DFT results

CuAsS (Pbcn, No. 60) by r²SCAN → G-modulus 34 GPa, Young's modulus (Y) 89.5 GPa